DFT results

r2SCAN meta-GGA predicts that CsSm63 (space group Fm-3m) has a ρ of 7.27 g cm⁻³ and a total DOS at the Fermi energy of 1.27 per eV per atom.

In experiments on HgAl2S4 (Fd-3m), the density is 4.68 g/cm³ (spinel, metastable high-pressure phase, X-ray density). r²SCAN+rVV10 predicts that HgAl2S4 (space group Fd-3m) has a ρ of 4.68 g cm⁻³, a decomposition energy ΔE_d (compound minus competing phases) of -17 meV per atom and a crystal binding energy relative to isolated atoms of 3.91 eV atom⁻¹.

r2SCAN meta-GGA predicts that Ni3In3Ga4 (space group Im-3m) has a ρ of 8.01 g cm⁻³, a decomposition energy ΔE_d (compound minus competing phases) of 78 meV per atom, a crystal binding energy relative to isolated atoms of 3.47 eV atom⁻¹ and a total DOS at the Fermi energy of 0.24 per eV per atom.

r2SCAN meta-GGA gives Sc2TiC2 (space group P-3m1) a ρ of 3.72 g cm⁻³, a decomposition energy ΔE_d (compound minus competing phases) of 30 meV per atom, a crystal binding energy relative to isolated atoms of 6.31 eV atom⁻¹ and a total DOS at the Fermi energy of 0.26 per eV per atom.

r2SCAN meta-GGA predicts that Mg4TiN4 (space group Cmcm) has a ρ of 3.05 g cm⁻³, a decomposition energy ΔE_d (compound minus competing phases) of 123 meV per atom and a crystal binding energy relative to isolated atoms of 4.49 eV atom⁻¹.

r2SCAN meta-GGA gives NiCu8Sn3 (space group Cmcm) a ρ of 9.22 g cm⁻³, a decomposition energy ΔE_d (compound minus competing phases) of 50 meV per atom, a crystal binding energy relative to isolated atoms of 3.79 eV atom⁻¹ and a total DOS at the Fermi energy of 0.33 per eV per atom.

r²SCAN+rVV10 gives KSe2 (space group Fmmm) a ρ of 3.58 g cm⁻³, a crystal binding energy relative to isolated atoms of 2.80 eV atom⁻¹ and a total DOS at the Fermi energy of 0.783 per eV per atom.

r²SCAN+rVV10 predicts that LiBiO2(OH)2 (space group P21/c) has a ρ of 6.30 g cm⁻³, a decomposition energy ΔE_d (compound minus competing phases) of -4 meV per atom and a crystal binding energy relative to isolated atoms of 3.82 eV atom⁻¹.

r2SCAN meta-GGA predicts that FeNi4N (space group Cmmm) has a ρ of 8.20 g cm⁻³, a decomposition energy ΔE_d (compound minus competing phases) of 118 meV per atom, a crystal binding energy relative to isolated atoms of 4.65 eV atom⁻¹ and a total DOS at the Fermi energy of 0.78 per eV per atom.

r2SCAN meta-GGA gives Ba4Bi2RhIrO10 (space group C2) a ρ of 8.00 g cm⁻³, a decomposition energy ΔE_d (compound minus competing phases) of 74 meV per atom and a crystal binding energy relative to isolated atoms of 4.90 eV atom⁻¹.

r²SCAN+rVV10 gives LiSr3AlSb2Se2 (space group P21/c) a ρ of 4.45 g cm⁻³, a decomposition energy ΔE_d (compound minus competing phases) of -4 meV per atom and a crystal binding energy relative to isolated atoms of 3.97 eV atom⁻¹.

r2SCAN meta-GGA predicts that BaFe2Co (space group Cmcm) has a ρ of 5.48 g cm⁻³, a decomposition energy ΔE_d (compound minus competing phases) of 569 meV per atom, a crystal binding energy relative to isolated atoms of 3.58 eV atom⁻¹ and a total DOS at the Fermi energy of 0.56 per eV per atom.